DFT results

SCAN+rVV10 run on CaCuSe4Zn2 (I-42m), +2.4% uniaxial strain along [110] (remark: doubtful: the average over energy may be far from the value at the Fermi level itself, and can even change the other way) finished: DOS within ~0.2 eV of E_F = 0.951 states/eV per atom
HSE12 run on AgHfZr2 (P4/mmm) finished: DOS within ~0.2 eV of E_F = 0.472 states/eV per atom, Fermi-surface average of v_F = 3.968 10⁵ m/s
r2SCAN meta-GGA run on Fe7Ni2 (P-3m1), +3.6% biaxial strain in the (0001) plane finished: DOS within ~0.2 eV of E_F = 0.573 states/eV per atom, DOS spin polarization near E_F = -54.33 %, maximum site-projected spin moment = 3.083 μB, orbital moment m_orb of the most strongly magnetic element = 0.050 μB, elastic strain energy = 33.95 meV per atom, average in-plane stress (tensile positive) = 12.29 GPa
HSE06 hybrid DFT run on CoFe4IrSi2 (P-4m2) finished: DOS within ~0.2 eV of E_F = 0.198 states/eV per atom, DOS spin polarization near E_F = 48.65 %, maximum site-projected spin moment = 3.196 μB
TM run on Ni2Se3 (R-3m) finished: DOS within ~0.2 eV of E_F = 0.632 states/eV per atom
HSE06 hybrid DFT run on Se3Ta2 (P2_1/m), +0.75% biaxial strain in the (100) plane finished: DOS within ~0.2 eV of E_F = 0.295 states/eV per atom, elastic strain energy = 1.053 meV per atom, average in-plane stress (tensile positive) = 1.045 GPa
r2SCAN+rVV10 run on Al3Cu2Ni2 (I4mm), +1.2% biaxial strain in the (001) plane finished: DOS within ~0.2 eV of E_F = 0.325 states/eV per atom, elastic strain energy = 1.095 meV per atom, average in-plane stress (tensile positive) = 1.595 GPa
GGA-PBEsol run on beta-Cr2N (P-31m), at 12 GPa finished: DOS within ~0.2 eV of E_F = 1.000 states/eV per atom
HSE06 hybrid DFT run on MoNb2Se4Te2 (P-6m2) finished: DOS within ~0.2 eV of E_F = 0.538 states/eV per atom
GGA-PBEsol run on Al4Co5Cu (P4/mmm), on the lattice of Ir5CuAl4 finished: DOS within ~0.2 eV of E_F = 0.840 states/eV per atom, DOS spin polarization near E_F = -48.63 %, maximum site-projected spin moment = 0.768 μB
GGA-PBEsol run on CN4V5 (R-3m) finished: DOS within ~0.2 eV of E_F = 0.771 states/eV per atom
LDA+SOC run on RuNiAl2 (P4/mmm) finished: DOS within ~0.2 eV of E_F = 0.351 states/eV per atom
SCAN run on Al3CoCu2 (P4/mmm) finished: DOS within ~0.2 eV of E_F = 0.165 states/eV per atom, DOS spin polarization near E_F = 26.81 %, maximum site-projected spin moment = 0.879 μB
r2SCAN meta-GGA run on TaMnPt2 (I4/mmm) finished: DOS within ~0.2 eV of E_F = 0.560 states/eV per atom, Fermi-surface average of v_F = 4.844 10⁵ m/s, DOS spin polarization near E_F = -48.16 %, maximum site-projected spin moment = 3.637 μB
GGA-PBEsol run on In3Nd3Pt2 (P-62m) (remark: doubtful) finished: DOS within ~0.2 eV of E_F = 2.255 states/eV per atom
GGA-PBEsol run on Sn4C2TeSe (P-6m2), at 3 GPa finished: DOS within ~0.2 eV of E_F = 0.388 states/eV per atom
OFR2 run on Au4Ag4Si (I4/mmm) finished: DOS within ~0.2 eV of E_F = 0.282 states/eV per atom
GGA-PBEsol run on GdGe2MnRu (I-4m2) finished: DOS within ~0.2 eV of E_F = 0.360 states/eV per atom, DOS spin polarization near E_F = -30.91 %, maximum site-projected spin moment = 6.823 μB
DFT-LDA run on Cu2Si2Zn (C2/m), +2% biaxial strain in the (001) plane finished: DOS within ~0.2 eV of E_F = 0.322 states/eV per atom
r2SCAN meta-GGA run on CGaMo2 MAX phase, +2.25% shear strain between [1-100] and [11-20] finished: DOS within ~0.2 eV of E_F = 0.538 states/eV per atom, elastic strain energy = 2.160 meV per atom, shearing stress (τ) = 2.327 GPa
mBEEF run on Al3Hf3PdRh2 (P-62m), -3% biaxial strain in the (0001) plane finished: DOS within ~0.2 eV of E_F = 0.487 states/eV per atom
r2SCAN meta-GGA run on Pt5Zn3 (Cmmm), +1% uniaxial strain along [001] finished: DOS within ~0.2 eV of E_F = 0.501 states/eV per atom, elastic strain energy = 0.558 meV per atom, applied uniaxial stress (σ > 0 for tension) = 1.314 GPa
AM05 run on Ba2SrTe4Y (P2/m), on the lattice of SrCa2YTe4 finished: DOS within ~0.2 eV of E_F = 0.266 states/eV per atom
r2SCAN+D3(BJ)-ATM run on Cu3Pd4Sn2 (C2/m), +2% biaxial strain in the (100) plane, other dimensions held finished: DOS within ~0.2 eV of E_F = 0.278 states/eV per atom, elastic strain energy = 12.57 meV per atom, average in-plane stress (tensile positive) = 6.483 GPa
r2SCAN meta-GGA run on Ba3C4Co (C2/m) finished: DOS within ~0.2 eV of E_F = 0.391 states/eV per atom, arithmetic mean of the Voigt and Reuss shear moduli = 15.47 GPa, Young's modulus (Voigt–Reuss–Hill average) = 41.76 GPa, Poisson's ratio (Hill) = 0.350, longitudinal wave speed c_L in a polycrystal = 3.608 km/s, transverse wave speed c_T in a polycrystalline solid = 1.732 km/s
OFR2 run on Co2Ge2U (I4/mmm), +2.4% biaxial strain in the (001) plane, other dimensions held (remark: doubtful: the run may have ended in a false, metastable or unconverged electronic or spin state) finished: DOS within ~0.2 eV of E_F = 0.799 states/eV per atom, DOS spin polarization near E_F = 16.60 %, maximum site-projected spin moment = 2.096 μB
rMS-RPBEl run on Ir2MgSc4 (R-3m) finished: DOS within ~0.2 eV of E_F = 0.871 states/eV per atom
BEEF-vdW run on TaVSSe3 (P3m1) finished: DOS within ~0.2 eV of E_F = 0.532 states/eV per atom, DOS spin polarization near E_F = 0.25 %, maximum site-projected spin moment = 0.818 μB
WC run on MgSc2Rh (P4/mmm) (remark: doubtful) finished: DOS within ~0.2 eV of E_F = 0.831 states/eV per atom, Fermi-surface average of v_F = 2.768 10⁵ m/s
HSE06 hybrid DFT run on PtPd2Zn6 (C2/m) finished: DOS within ~0.2 eV of E_F = 0.207 states/eV per atom
DFT-LDA run on ZrCo5 (P6/mmm) finished: DOS within ~0.2 eV of E_F = 1.716 states/eV per atom, DOS spin polarization near E_F = -51.46 %, maximum site-projected spin moment = 1.325 μB
r2SCAN meta-GGA run on Fe3Ni (P4/mmm) (remark: doubtful: two programs disagree under PBEsol) finished: DOS within ~0.2 eV of E_F = 0.653 states/eV per atom